Computed values

In4BP5 (Cm, No. 8) (-2% biaxial strain parallel to (001)) was studied in DFT (r2SCAN), where its electron band mass equals 0.33 m0. Within GLLB-SC, MgCu2O4 (I41/a, No. 88) (at a pressure of 6 GPa) is found to have an electron band mass of 1.76 m0. SrPbHf2O6 (Pmm2) was studied in PBE+U (remark: doubtful), where its electron band mass equals 1.08 m0. Within DFT (r2SCAN), a sheet of ZnSn3O4 is found to have an electron band mass of 0.84 m0. Within DFT-PBEsol, Sr2SeSO2 (Cc) (+3% biaxial strain in the (001) plane) is found to have an electron band mass of 0.78 m0. Within WC, a sheet of GeSe (remark: doubtful) is found to have an electron band mass of 0.12 m0. ordered Li2Zr0.5Ti0.5SiO5 (P4mm, No. 99) (+1.2% biaxial strain parallel to (001)) was studied in LAK, where its electron band mass equals 2.59 m0. brookite TiO2 (Pbca) (+1% biaxial strain in the (001) plane, other dimensions held) was studied in RPBE, where its electron band mass equals 1.83 m0. When unstrained TiO2 (anatase, I41/amd) is measured, the electron mass is 1 m_e (smallest effective mass, slightly oxygen-deficient). Within PBE+D3, In2PI (R3m, No. 160) (at a pressure of 2 GPa) is found to have an electron band mass of 0.35 m0. YAl3N4 (C2/m, No. 12) was studied in DFT-PBEsol (remark: doubtful), where its electron band mass equals 0.34 m0. ordered PbTi0.5Zr0.5O3 (P4/mmm, No. 123) was studied in DFT-PBE, where its electron band mass equals 0.80 m0. Within DFT-PBE, Pb2TiSnO6 (P4mm) (+1.2% biaxial strain in the (110) plane) (remark: doubtful) is found to have an electron band mass of 0.72 m0. A sheet of BiSbSeTe2 (+4% biaxial strain in its plane) was studied in DFT-PBE, where its electron band mass equals 0.09 m0. ordered W0.5Mo0.5SSe (P-6m2, No. 187) (uniaxial strain ∥ [1-100]: -0.5%) was studied in PBE+D3(BJ), where its electron band mass equals 0.65 m0. ordered Ge0.5Sn0.25Si0.25O2 (Pm, No. 6) (+1% biaxial strain parallel to (001)) was studied in DFT-PBEsol, where its electron band mass equals 0.24 m0. Within DFT-PBE, ordered Ta0.5Nb0.5N (C2, No. 5) (uniaxially strained by -3.6% along [100], zero transverse strain) (remark: doubtful) is found to have an electron band mass of 0.47 m0. maricite NaMnPO4 (Pnma, No. 62) (ε_biax = -1.5% in the (100) plane, all other strains zero) was studied in DFT-PBEsol (remark: not the ground state), where its electron band mass equals 1.27 m0. Within DFT-PBEsol, BaMnO3 (R3m, No. 160) (+1.5% biaxial strain parallel to (0001)) is found to have an electron band mass of 2.55 m0. Within DFT-PBE, ordered SnGe0.5Si1.5N4 (Pm, No. 6) is found to have an electron band mass of 0.34 m0. In3GaAl2N6 (P3m1) (-2% uniaxial strain along [0001]) was studied in DFT-PBEsol, where its electron band mass equals 0.11 m0. Within DFT-PBEsol, K2HfF6 (C2/c, No. 15) (remark: doubtful) is found to have an electron band mass of 2.24 m0. Within r2SCAN+rVV10, SiBr4 (P21/c) is found to have an electron band mass of 0.68 m0. Within revTPSS, ScInO3 (R3c, No. 161) is found to have an electron band mass of 0.37 m0. ordered Mg0.5Zn0.5SnO3 (R3, No. 146) was studied in DFT-PBEsol, where its electron band mass equals 0.22 m0.